Calculated properties

compound  functional  result
Ag₃Zn (L12, Zn richness 0.8)  VASP (PBEsol)  exposure percentage of the dominant crystal planes 51.6 %; mean electron work function 4.48 eV; work function variability 245 meV; average surface stress σs 1.63 N/m
ScRh (B₂) at rhodium richness 0.8  Ours   (PBE, five facets)  exposure percentage of the dominant crystal planes 56.4 %
TiRe (B2) at Re richness 0  PBE surface energies in the Wulff construction  exposure percentage of the dominant crystal planes 94.4 %
AgMg (B2) at Mg richness 0.8  Ours   (PBE, five facets)  exposure percentage of the dominant crystal planes 54.0 %